Formula, Symmetry, Theory, Remark, Result
Ag₂CuF₄, Cmce, r2SCAN, doubtful, lattice constant b 7.717 Å; lattice constant c 6.064 Å
BaRa₂In₃Si₃H₃, R3, PBEsol, -, volume 23.3 Å³/atom